Simulation summary

wurtzite gallium nitride, Fe_Ga-H_i pair, charge +1, spin 5/2, about C3v symmetry, nucleus: Ga with 4 N at 1.93 to 2.08 Å, 4.29 Å from the atom with the most spin / HSE06 hybrid DFT / ⁶⁹Ga quadrupole coupling constant: 31.1 MHz / EFG asymmetry (Vxx − Vyy)/Vzz: 0.00 / site spin magnetisation (Voronoi-cell integration): 0.019 electrons / site-projected net spin of s character (PAW sphere): 0.004 electrons / atomic p spin population ρp (PAW sphere): 0.014 electrons / Nd↑ − Nd↓ in the atom's PAW sphere: 0.003 electrons
β-gallium oxide, C_O-H_i pair, charge 0, spin 1/2, on the O site with 3 Ga at a mean 1.91 Å, about Cs symmetry, nucleus: Ga with 5 O at 1.94 to 2.08 Å and 1 C at 2.09 Å, 2.09 Å from the atom with the most spin, mean of 2 alike / HSE06 hybrid DFT (remark: this charge is never the stable one) / ⁶⁹Ga quadrupole coupling constant: -9.98 MHz / EFG asymmetry (Vxx − Vyy)/Vzz: 0.87 / site spin magnetisation (Voronoi-cell integration): 0.054 electrons / site-projected net spin of s character (PAW sphere): 0.011 electrons / atomic p spin population ρp (PAW sphere): 0.029 electrons / Nd↑ − Nd↓ in the atom's PAW sphere: 0.018 electrons
IGZO (space group P2/m), Ga_Zn-O_i pair, Ga and Zn ordered in rows, charge 0, spin 1/2, about C1 symmetry, nucleus: Ga with 5 O at 1.81 to 2.18 Å, 1.81 Å from the atom with the most spin / PBEsol on HSE06 geometries (remark: this charge is never the stable one) / ⁶⁹Ga quadrupole coupling constant: -39.6 MHz / site spin magnetisation (Voronoi-cell integration): -0.004 electrons